DFT results

At the DFT-r2SCAN level, Co7Zn [P-6m2] shows a volume of 10.9 Å³/atom.

According to DFT-r2SCAN, the (011) face of orthorhombic intermetallic Mn13Fe3 [Amm2] has a surface energy of 1.67 J/m2.

According to DFT-r2SCAN, monoclinic Sr2P2Se6 [P21/c] has a density of 4.31 g/cm³, an energy above competing phases of -146 meV/atom and a cohesive energy of 3.69 eV/atom.

According to a photovoltaic cell's simulation (drift-diffusion, with HSE06's gap and AMSET on r²SCAN's bands), monoclinic Tl4SiS4 [Cc] (remark: without piezoelectric scattering) has a cell efficiency under the laser at 405 nm of 52.8 %, a fill factor under the laser at 405 nm of 88 % and a short-circuit current per watt under the laser at 405 nm of 322 mA/W.

At the DFT-HSE06 level, trigonal CdSb2O6 [P-31m] shows a computed least direct gap of 3.84 eV.

At the r²SCAN+DMFT at 600 K with a fixed double counting level, Fe4Pt5 [I4/mmm] shows a magnetic ions' share of the states at the poorer edge of the gap by DMFT, taken as 0 if there is no gap or a wide band sets it of 0.00 % and a mean lasting moment of the Fe atoms by DMFT of 2.57 μB.

At the DFT-r2SCAN level, tetragonal Y5GeSe4 [I4/m] shows a bulk modulus of 79 GPa.

According to r²SCAN+rVV10, rhombohedral Bi2AsS [R-3m] has a formation energy of -0.08 eV/atom.